Computed values

formula & space group & system & functional & remark & result \\
\hline
NaUO4 & R-3m & neutral O vacancy (4-fold site), 24-atom cell, from the pure elements & DFT-r2SCAN & - & E_f -0.61 eV \\
CuSnSbSe3 & P21/m & neutral Sb vacancy, 24-atom cell, from the pure elements & rev-vdW-DF2 & doubtful: it includes the strain energy of another functional's geometry & E_f 1.12 eV \\
Ba₂H₃Br & P3̄m1, trigonal & point defect O_H (12-fold site), 16.7% O substitution & PBEsol+D3(BJ) & - & net spin magnetic moment per cell 0.952 μB; maximum site-projected spin moment 0.354 μB \\
CuPdCo8Ni & Cm & - & PET-OMat-S (machine-learned potential) & - & cell volume per atom 11.4 A^3/atom \\
Hg₆BeTe₇ & R3, rhombohedral & point defect Cd_Hg (site 1 of 2), 1 in every 12 substituted & SOGGA11 & doubtful: it includes the strain energy of another functional's geometry & substitution energy -0.47 eV \\
SbS₂ & C2/m, monoclinic & 2D slab, 2L & r²SCAN+D3(BJ) & - & ionization potential (IP) 4.97 eV \\
fergusonite NbLuO₄ & - & point defect Pb_Lu, 1 in every 4 substituted & DFT-r2SCAN & - & lattice parameter a 7.027 Å; b 10.96 Å; cell parameter along the c axis 5.068 Å; average distance from the dopant site to its 8 nearest neighbors 2.410 Å; change in cell volume per atom 2.376 % \\
AgNiCo₂ & I4/mmm, tetragonal & point defect Pb_Ag, 1 in every 9 substituted & DFT-PBEsol & - & substitution energy 0.17 eV \\
Ga3BN2As2 & Cm & neutral N-on-B antisite, 32-atom cell & DFT-r2SCAN & - & density of states within about 0.4 eV of the Fermi energy 0.091 states/eV per atom \\
(110) AuNiPd₂ surface & P4/mmm, tetragonal & 7.9 Å thick & HSE12 & doubtful: the cells may be in different spin or electronic states, so their differences needn't come from the stated change & density of states within about 0.2 eV of the Fermi energy 0.237 states/eV per atom; spin polarization near the Fermi level -37.17 % \\
CoFe₁₂Ge₃ & Pm3̄m, cubic & - & DFT-PBEsol & - & density of states within about 0.4 eV of the Fermi energy 1.028 states/eV per atom; spin polarization near the Fermi level -16.27 %; maximum site-projected spin moment 2.486 μB \\
PtNi6AgAl8 & Cmmm & neutral Ni-on-Al antisite (8-fold site), 32-atom cell, from the pure elements & DFT-PBEsol & - & E_f 1.10 eV \\